DFT results

Experimentally, unstrained RbFeSe2 (C2/c) has an ordered moment of 2.66 μB (for Fe, moment perpendicular to chain). When RbFeSe2 [C2/c] ((010) in-plane biaxial strain of -0.8%) is calculated with GGA-PBEsol, the frequency of the highest optical mode at Γ in the computed cell is 320.2 1/cm, the highest spin magnetic moment among all atomic sites is 2.711 Bohr magnetons, the elastic strain energy is 0.653 meV atom⁻¹ and the average in-plane stress (tensile positive) is -0.481 GPa.

When BaSr2V2O8 [R3m] is calculated with revPBE0, the frequency of the highest optical mode at Γ in the computed cell is 930.9 1/cm.